Simulation summary

Crystal  Space group  System  Theory  Remark  Result
monoclinic hafnium oxide  -  La_Hf-Si_Hf, lowest-energy configuration for each charge state  DFT (r2SCAN)  not checked against measurements  relaxation volume in charge state -1 with the Fermi level at the valence band maximum 13.8 Å³; trace of the relaxation volume tensor for q = -1, EF at the CBM 13.0 Å³; formation energy shift per percent of tensile biaxial (001) strain, q = -1, at EF = EV -169 meV/%; formation energy strain slope, uniaxial tension ∥ [100], q = -1, EF − E_VBM = 0 -171 meV/%
zinc-blende Si0.5Ge0.5  -  Tc_Si, ordered alloy, ground-state structure in each charge state  hybrid DFT (HSE06)  not checked against measurements  V_rel (q = 0) 2.6 Å³; lower bound over defect orientations of the formation energy change per unit tensile biaxial strain in the (001) plane, defect charge 0 -24 meV/%; (dE_f/dε_∥)_max over orientations, (001) biaxial strain, tension positive, q = 0 -5 meV/%; strain sensitivity of the defect formation energy under [110] uniaxial tensile stress, signed minimum over orientations (q = 0) -12 meV/%; strain sensitivity of the defect formation energy under [110] uniaxial tensile stress, signed maximum over orientations (q = 0) -2 meV/%
ZrSiO4  I41/amd  interstitial Be, in the lowest form on its migration path  hybrid DFT (HSE06)  not checked against measurements  relaxation volume in charge state +2 with the Fermi level at the valence band maximum 3.8 Å³; trace of the relaxation volume tensor for q = +2, EF at the CBM 12.6 Å³
germanium-I  -  Si_Ge-H_i, lowest-energy configuration for each charge state  hybrid DFT (HSE06)  -  relaxation volume in charge state -1 with the Fermi level at the valence band maximum 0.3 Å³; trace of the relaxation volume tensor for q = -1, EF at the CBM -7.9 Å³; formation energy shift per percent of tensile biaxial (001) strain, q = -1, at EF = EV -2 meV/%; rate of change of the formation energy with uniaxial-stress tensile strain along [110], q = -1, Fermi energy at the valence band edge, lowest value over orientations -5 meV/%; formation energy change per unit tensile strain under [110] uniaxial stress, highest value over orientations, q = -1, EF at the valence band maximum 4 meV/%
beta-gallium oxide  -  Ca_Ga-Mg_Ga, lowest-energy configuration for each charge state  HSEsol  the pair may not be bound; not checked against measurements  relaxation volume in charge state -2 with the Fermi level at the valence band maximum 15.9 Å³; trace of the relaxation volume tensor for q = -2, EF at the CBM 1.7 Å³; formation energy shift per percent of tensile biaxial (001) strain, q = -2, at EF = EV -296 meV/%; formation energy strain slope, uniaxial tension ∥ [100], q = -2, EF − E_VBM = 0 -68 meV/%
Si2N2O  Cmc21  C on N's site next to N on O's site, in its lowest form at each charge  DD-r2SCAN  not checked against measurements  V_rel (q = 0) -0.1 Å³; formation energy sensitivity to equibiaxial tensile strain in the (001) plane for the defect with charge 0, ∂E_form/∂ε 92 meV/%; formation energy change per unit tensile strain under [100] uniaxial stress, defect charge 0 113 meV/%
bromellite (beryllium oxide)  -  C_O-Va_O, at the energy minimum of the migration path  DFT-PBEsol  a rival form or path lies close; not checked against measurements  relaxation volume in charge state -2 with the Fermi level at the valence band maximum 7.1 Å³; trace of the relaxation volume tensor for q = -2, EF at the CBM -8.3 Å³
cubic yttrium oxide  -  F_O-Zr_Y, lowest-energy configuration for each charge state  hybrid DFT (HSE06)  not checked against measurements  relaxation volume in charge state +1 with the Fermi level at the valence band maximum -2.2 Å³; trace of the relaxation volume tensor for q = +1, EF at the CBM 2.4 Å³
Nb4N3  I4/mmm  interstitial F, most stable site, F takes a site of N and pushes that atom out, F next to 6 Nb and 6 N, host N displaced off the lattice sites  DFT (r2SCAN)  rough, from a coarse k-mesh  relaxation volume 8.6 Å³
CuAu-I ordered InGaAs2  P-4m2  Pd on Ga's site, an ordered alloy, in its lowest form at each charge  DFT (r2SCAN)  the spin is unsure; not checked against measurements  relaxation volume in charge state +1 with the Fermi level at the valence band maximum -1.4 Å³; trace of the relaxation volume tensor for q = +1, EF at the CBM 14.0 Å³; formation energy shift per percent of tensile biaxial (001) strain, q = +1, at EF = EV -86 meV/%; minimum strain derivative of the defect formation energy over orientations, uniaxial tension along [100] of the tetragonal cell, charge state +1, Fermi level at the VBM -109 meV/%; upper limit over orientations of the formation energy vs. tensile strain slope, [100] uniaxial stress in the tetragonal setting, charge +1, Fermi energy at the valence band edge 24 meV/%
aluminum (Al)  Fm-3m  He_i migration, highest saddle point along the three-dimensional migration path, He with 4 Al in its first coordination shell  DFT (r2SCAN)  rough, from a coarse k-mesh  relaxation volume 13.2 Å³
cuprous oxide (Cu2O)  Pn-3m  N_i, at the energy minimum of the migration path  hybrid DFT (HSE06)  a rival form or path lies close; not checked against measurements  relaxation volume in charge state +1 with the Fermi level at the valence band maximum 3.4 Å³; trace of the relaxation volume tensor for q = +1, EF at the CBM 7.2 Å³
calcium fluoride (CaF2)  Fm-3m  La_Ca-F_i, lowest-energy configuration for each charge state  DD-r2SCAN  not checked against measurements  relaxation volume in charge state +1 with the Fermi level at the valence band maximum 16.2 Å³; trace of the relaxation volume tensor for q = +1, EF at the CBM 27.6 Å³
HfZrO4  Pc  La on Zr's site next to Sr on Hf's site, an ordered alloy, in its lowest form at each charge  hybrid DFT (HSE06)  the pair may not be bound; not checked against measurements  relaxation volume in charge state -3 with the Fermi level at the valence band maximum 30.1 Å³; trace of the relaxation volume tensor for q = -3, EF at the CBM 24.8 Å³; formation energy shift per percent of tensile biaxial (001) strain, q = -3, at EF = EV -500 meV/%; formation energy strain slope, uniaxial tension ∥ [100], q = -3, EF − E_VBM = 0 -83 meV/%
sapphire (alumina)  -  F_O-Ge_Al, lowest-energy configuration for each charge state  hybrid DFT (HSE06)  not checked against measurements  V_rel (q = 0) 11.6 Å³; formation energy sensitivity to equibiaxial tensile strain in the (001) plane for the defect with charge 0, ∂E_form/∂ε -353 meV/%; strain sensitivity of the defect formation energy under [100] uniaxial tensile stress, signed minimum over orientations (q = 0) -142 meV/%; strain sensitivity of the defect formation energy under [100] uniaxial tensile stress, signed maximum over orientations (q = 0) -112 meV/%
fcc gold  -  Mo_Au-Va_Au, at the energy minimum of the migration path  RPBE  the same calculation in PBEsol missed its lab check  relaxation volume -8.5 Å³
cubic Sc2O3  Ia-3  Al on Sc's site next to Zr on Sc's site, in its lowest form at each charge  hybrid DFT (HSE06)  not checked against measurements  V_rel (q = 0) -5.2 Å³
C  Fd-3m  Be on C's site next to S on C's site, in its lowest form at each charge  hybrid DFT (HSE06)  -  relaxation volume in charge state -1 with the Fermi level at the valence band maximum 11.0 Å³; trace of the relaxation volume tensor for q = -1, EF at the CBM 10.2 Å³; lower bound over defect orientations of the formation energy change per unit tensile biaxial strain in the (001) plane, charge -1, Fermi level at VBM -704 meV/%; largest (most positive) strain derivative of the formation energy among defect orientations, (001) biaxial tension, charge state -1, Fermi level at the valence band maximum -504 meV/%; rate of change of the formation energy with uniaxial-stress tensile strain along [110], q = -1, Fermi energy at the valence band edge, lowest value over orientations -464 meV/%; formation energy change per unit tensile strain under [110] uniaxial stress, highest value over orientations, q = -1, EF at the valence band maximum -233 meV/%
rhombohedral perovskite lanthanum aluminate  -  Sr_La, lowest-energy configuration for each charge state  DD-r2SCAN  rough, as the host's stress is far from linear; not checked against measurements  relaxation volume in charge state +1 with the Fermi level at the valence band maximum 1.7 Å³; trace of the relaxation volume tensor for q = +1, EF at the CBM 0.3 Å³
diamond cubic silicon  Fd-3m  In_Si-Te_Si, lowest-energy configuration for each charge state  DD-r2SCAN  -  V_rel (q = 0) 22.7 Å³; formation energy sensitivity to equibiaxial tensile strain in the (001) plane for the defect with charge 0, ∂E_form/∂ε -177 meV/%; strain sensitivity of the defect formation energy under [110] uniaxial tensile stress, signed minimum over orientations (q = 0) -107 meV/%; strain sensitivity of the defect formation energy under [110] uniaxial tensile stress, signed maximum over orientations (q = 0) -59 meV/%
wurtzite zinc oxide  P63mc  Ag_Zn-Si_Zn, lowest-energy configuration for each charge state  DFT (r2SCAN)  not checked against measurements  relaxation volume in charge state +2 with the Fermi level at the valence band maximum 7.6 Å³; trace of the relaxation volume tensor for q = +2, EF at the CBM 10.9 Å³; formation energy shift per percent of tensile biaxial (001) strain, q = +2, at EF = EV -150 meV/%; rate of change of the formation energy with uniaxial-stress tensile strain along [100], q = +2, Fermi energy at the valence band edge, lowest value over orientations -57 meV/%; formation energy change per unit tensile strain under [100] uniaxial stress, highest value over orientations, q = +2, EF at the valence band maximum -18 meV/%
wurtzite gallium nitride  P63mc  Sc_Ga-Va_Ga, lowest-energy configuration for each charge state  hybrid DFT (HSE06)  not checked against measurements  relaxation volume in charge state -2 with the Fermi level at the valence band maximum 8.8 Å³; trace of the relaxation volume tensor for q = -2, EF at the CBM -3.4 Å³; formation energy shift per percent of tensile biaxial (001) strain, q = -2, at EF = EV -199 meV/%; rate of change of the formation energy with uniaxial-stress tensile strain along [100], q = -2, Fermi energy at the valence band edge, lowest value over orientations -81 meV/%; formation energy change per unit tensile strain under [100] uniaxial stress, highest value over orientations, q = -2, EF at the valence band maximum -59 meV/%
ditantalum nitride (Ta2N)  P-31m  C_i migration, relaxed state C sitting on a N site, N expelled, highest migration saddle in the (001) plane, C surrounded by 4 Ta  DFT (r2SCAN)  rough, from a coarse k-mesh  relaxation volume 6.5 Å³
cubic gallium phosphide  -  Cd_Ga-Te_P, lowest-energy configuration for each charge state  DFT (r2SCAN)  not checked against measurements  V_rel (q = 0) 23.7 Å³; formation energy sensitivity to equibiaxial tensile strain in the (001) plane for the defect with charge 0, ∂E_form/∂ε -149 meV/%; strain sensitivity of the defect formation energy under [110] uniaxial tensile stress, signed minimum over orientations (q = 0) -81 meV/%; strain sensitivity of the defect formation energy under [110] uniaxial tensile stress, signed maximum over orientations (q = 0) -65 meV/%
zinc-blende InP  F-43m  Cr on In's site, in its lowest form at each charge  hybrid DFT (HSE06)  -  V_rel (q = 0) -11.1 Å³; lower bound over defect orientations of the formation energy change per unit tensile biaxial strain in the (001) plane, defect charge 0 11 meV/%; (dE_f/dε_∥)_max over orientations, (001) biaxial strain, tension positive, q = 0 61 meV/%; strain sensitivity of the defect formation energy under [110] uniaxial tensile stress, signed minimum over orientations (q = 0) -23 meV/%; strain sensitivity of the defect formation energy under [110] uniaxial tensile stress, signed maximum over orientations (q = 0) 34 meV/%
α-quartz germanium dioxide  -  Hf_Ge-N_O, lowest-energy configuration for each charge state  hybrid DFT (HSE06)  not checked against measurements  relaxation volume in charge state +1 with the Fermi level at the valence band maximum 12.2 Å³; trace of the relaxation volume tensor for q = +1, EF at the CBM 21.1 Å³
cubic boron arsenide  F-43m  Ta_i, at the energy minimum of the migration path  DFT (r2SCAN)  not checked against measurements  relaxation volume in charge state +1 with the Fermi level at the valence band maximum 24.6 Å³; trace of the relaxation volume tensor for q = +1, EF at the CBM 23.5 Å³
niobium carbide (NbC)  Fm-3m  B_i, lowest-energy site, B coordinated by 3 C and 1 Nb  DFT (r2SCAN)  rough, from a coarse k-mesh  relaxation volume 7.9 Å³
4H-silicon carbide  P63mc  Mg_Si-O_C, lowest-energy configuration for each charge state  DFT (r2SCAN)  not checked against measurements  relaxation volume in charge state -1 with the Fermi level at the valence band maximum 7.2 Å³; trace of the relaxation volume tensor for q = -1, EF at the CBM 6.9 Å³; formation energy shift per percent of tensile biaxial (001) strain, q = -1, at EF = EV -105 meV/%; rate of change of the formation energy with uniaxial-stress tensile strain along [100], q = -1, Fermi energy at the valence band edge, lowest value over orientations -51 meV/%; formation energy change per unit tensile strain under [100] uniaxial stress, highest value over orientations, q = -1, EF at the valence band maximum -24 meV/%
monoclinic ZrO2  P21/c  Nb on Zr's site next to Sc on Zr's site, in its lowest form at each charge  DD-r2SCAN  not checked against measurements  relaxation volume in charge state -1 with the Fermi level at the valence band maximum -0.9 Å³; trace of the relaxation volume tensor for q = -1, EF at the CBM -1.2 Å³
B1 tantalum carbide  -  Ni_Ta-Va_Ta, at the energy minimum of the migration path  DFT-PBEsol  a rival form or path lies close; not checked against measurements  relaxation volume -3.8 Å³
Ni2Al3  P-3m1  I_i, alternative low-energy I site with 6 Al + 4 Ni neighbours, host Al/Ni atoms pushed off their lattice sites, 0.71 Å from the closest ideal Al site  DFT (r2SCAN)  rough, from a coarse k-mesh  relaxation volume 19.1 Å³